Computed values

| Compound | Symmetry | System | Functional | Result |
|---|---|---|---|---|
| Ti4Mo3Ir | Pmmm | - | r2SCAN meta-GGA | density of states within about 0.2 eV of the Fermi level 1.115 states/eV per atom |
| Ti$_{2}$VGe$_{2}$Si$_{4}$ | C222 | - | revTPSS | density of states within about 0.2 eV of the Fermi level 0.340 states/eV per atom |
| ZrHgTe$_{2}$ | R-3m | cell parameters taken from ZrHgSe$_{2}$ | WC | density of states within about 0.2 eV of the Fermi level 0.290 states/eV per atom; mean Fermi velocity 5.778 10⁵ m/s |
| Sc$_{2}$RuCo | Fm-3m | - | TPSS | density of states within about 0.2 eV of the Fermi level 0.543 states/eV per atom; mean Fermi velocity 5.854 10⁵ m/s |
| NiPtAl$_{2}$ | I-4m2 | - | r2SCAN meta-GGA | density of states within about 0.2 eV of the Fermi level 0.227 states/eV per atom; mean Fermi velocity 8.131 10⁵ m/s |
| Y$_{2}$SnN$_{2}$ | I4/mmm | - | HISS+SOC | density of states within about 0.2 eV of the Fermi level 0.112 states/eV per atom |
| Ti$_{3}$Si$_{4}$ | I4/mmm | cell parameters taken from W$_{3}$Si$_{4}$ | r2SCAN meta-GGA | density of states within about 0.2 eV of the Fermi level 0.780 states/eV per atom |
| VRhSb | F-43m | at p = 2.5 GPa | r2SCAN meta-GGA | density of states within about 0.2 eV of the Fermi level 0.686 states/eV per atom; mean Fermi velocity 2.007 10⁵ m/s; spin polarisation near the Fermi level 99.76 %; largest spin moment on one atom 1.248 μB |
| HgPb2Sn2Te5 | Imm2 | - | DFT-LDA | density of states within about 0.2 eV of the Fermi level 0.269 states/eV per atom |
| MgZrGa$_{2}$ | P4/mmm | - | TASK | density of states within about 0.2 eV of the Fermi level 0.263 states/eV per atom; mean Fermi velocity 8.026 10⁵ m/s |
| Al$_{3}$BN$_{2}$Sb$_{2}$ | P3m1 | - | HISS | density of states within about 0.2 eV of the Fermi level 0.144 states/eV per atom |
| TiZnBi | I4/mmm | +1.8% shear deformation between [110] and [001] | GGA-PBEsol | density of states within about 0.2 eV of the Fermi level 0.650 states/eV per atom; energy relative to the unstrained cell 0.864 meV/atom; shear stress 0.776 GPa |
| KSrMgIn | F-43m | - | GGA-PBEsol | density of states within about 0.2 eV of the Fermi level 0.913 states/eV per atom; mean Fermi velocity 4.394 10⁵ m/s; shear modulus (Hill average) 7.59 GPa; Young's modulus (Hill average) 20.04 GPa; elastic constant C11 20.58 GPa; elastic constant C12 17.65 GPa |
| Ca$_{2}$Pd$_{3}$Sn$_{2}$ | R3m | - | HSE06 hybrid DFT | density of states within about 0.2 eV of the Fermi level 0.429 states/eV per atom |
| WRu2Ni | P4/mmm | - | PBEsol+SOC | density of states within about 0.2 eV of the Fermi level 0.618 states/eV per atom |
| Mg$_{3}$Cu$_{2}$In | P4/mmm | +0.75% biaxial strain parallel to (001) | PBEsol+SOC | density of states within about 0.2 eV of the Fermi level 0.300 states/eV per atom |
| Zr$_{2}$TiN | P6$_{3}$/mmc | - | HSE06 hybrid DFT | density of states within about 0.2 eV of the Fermi level 0.437 states/eV per atom |
| Ga2NSb | Pmc21 | -1.2% uniaxial strain along [100] | DFT-LDA | density of states within about 0.2 eV of the Fermi level 0.214 states/eV per atom |
| ZrPt3B | Pm-3m | - | r2SCAN meta-GGA | density of states within about 0.2 eV of the Fermi level 0.830 states/eV per atom |
| Ta$_{3}$WAs$_{4}$ | C2 | - | HSE06 hybrid DFT | density of states within about 0.2 eV of the Fermi level 0.347 states/eV per atom |
| Mg$_{2}$IrAl$_{3}$ | R-3m | - | M06-SX | density of states within about 0.2 eV of the Fermi level 0.185 states/eV per atom |
| YTaSb | P4/nmm | on the lattice of YHfSb | HSE06 hybrid DFT | density of states within about 0.2 eV of the Fermi level 0.512 states/eV per atom |
| Ba$_{2}$AuO$_{3}$ | Immm | - | HSE06 hybrid DFT | density of states within about 0.2 eV of the Fermi level 0.059 states/eV per atom; shear modulus (Hill average) 37.45 GPa; Young's modulus (Hill average) 97.74 GPa; Poisson's ratio (Hill average) 0.305; longitudinal speed of sound in a polycrystal 4.130 km/s; transverse speed of sound in a polycrystal 2.188 km/s |
| FeCo$_{2}$PtN | P4/mmm | - | GGA-PBEsol | density of states within about 0.2 eV of the Fermi level 0.834 states/eV per atom; spin polarisation near the Fermi level -58.75 %; shear modulus (Hill average) 122.2 GPa; Young's modulus (Hill average) 316.9 GPa; elastic constant C11 463.2 GPa; elastic constant C12 174.8 GPa |
| TaPt | Cmcm | +1.5% biaxial strain parallel to (010) | GGA-PBEsol | density of states within about 0.2 eV of the Fermi level 0.887 states/eV per atom; mean Fermi velocity 3.417 10⁵ m/s; energy relative to the unstrained cell 8.706 meV/atom; mean in-plane stress, positive in tension 5.582 GPa |
| YHfZr | P3m1 | - | rev-vdW-DF2 | density of states within about 0.2 eV of the Fermi level 1.536 states/eV per atom; mean Fermi velocity 2.859 10⁵ m/s |
| α-TiPd | - | -1.2% biaxial strain parallel to (100) | HSE12 | density of states within about 0.2 eV of the Fermi level 0.724 states/eV per atom; mean Fermi velocity 4.541 10⁵ m/s; energy relative to the unstrained cell 3.333 meV/atom; mean in-plane stress, positive in tension -2.623 GPa |
| BaWO$_{3}$ | Pm-3m | - | SCAN | density of states within about 0.2 eV of the Fermi level 0.331 states/eV per atom |
| D03 Cu$_{3}$Al | - | -1% biaxial strain parallel to (111) | LDA (VWN) | density of states within about 0.2 eV of the Fermi level 0.262 states/eV per atom; mean Fermi velocity 11.85 10⁵ m/s |
| Ca$_{2}$PtAuP$_{2}$ | P-6m2 | +4.5% biaxial strain parallel to (001) | DFT-LDA | density of states within about 0.2 eV of the Fermi level 0.262 states/eV per atom |
| Ag$_{2}$AuIn | P4/mmm | - | r2SCAN meta-GGA | density of states within about 0.2 eV of the Fermi level 0.276 states/eV per atom; mean Fermi velocity 12.58 10⁵ m/s; shear modulus (Hill average) 21.38 GPa; Young's modulus (Hill average) 59.93 GPa; elastic constant C11 122.7 GPa; elastic constant C12 110.8 GPa |
| WMoRuPt | Ama2 | - | HSEsol+SOC | density of states within about 0.2 eV of the Fermi level 0.374 states/eV per atom |